First-principles data

Within r2SCAN meta-GGA, the B_Si-H_i complex in 4H-CSi (space group P6_3mc) (4H polytype, charge 0, C3v symmetry, local vibrational mode: the 3rd highest of 3, a bend or wag of H across its bond to C, 2-fold degenerate, in a phonon gap) (remark: its lab check passed, but had no case like this) is found to have a ν_harm of 656 1/cm and a harmonic vibrational frequency (96-site supercell, single k-point) of 647 1/cm.

The reaction OH* + EtOH → OEt* + H2O (EtOH = ethanol) on Cu2O(100) with 5.6 bridging OH per 100 Å² (model for the native oxide on copper) (1.43 nm² supercell) was studied in rev-vdW-DF2//r2SCAN+rVV10 (remark: not checked against measurements), where its reaction energy from the separated reactants to the adsorbed products equals -0.52 eV, its overall reaction energy, separated reactants to separated products equals -0.14 eV and its product desorption energy equals 0.38 eV.

Within DFT (PBEsol), aluminum replacing ruthenium at a Σ5 (210)[001] symmetrical tilt boundary in CsCl-structured RuAl (0.84 solutes per nm² of boundary) (remark: not checked against measurements) is found to have a ΔE_seg, most stable site, referenced to the like site in bulk RuAl (negative for binding) of -1.67 eV.

A Zn atom (bonded to 4 O at 1.90 to 2.04 Å) in Ga-Zn-O in the amorphous phase (Ga:Zn at. ratio 2:1) (quenched, defect-free, sample ID 2) was studied in r2SCAN meta-GGA (remark: such values missed their lab check; a learned potential made the glass; the sign means little, as η is near 1), where its C_Q(⁶⁷Zn) equals 16.3 MHz and its asymmetry parameter η of the electric field gradient tensor equals 0.90.